Calculated properties

r²SCAN + SOC predicts that Ba2ZnPN (#11) has a valence-band spin splitting of 0.00 meV, a k-linear spin-splitting coefficient of the valence band of 0.00 eV Å, a conduction-band spin splitting of 0.00 meV and a conduction band spin splitting parameter αc of 0.00 eV Å.
r²SCAN + SOC predicts that the strontium cerium arsenide SrCeAs2 (#194) has a valence-band spin splitting of 0.00 meV, a k-linear spin-splitting coefficient of the valence band of 0.00 eV Å, a conduction-band spin splitting of 0.00 meV and a conduction band spin splitting parameter αc of 0.00 eV Å.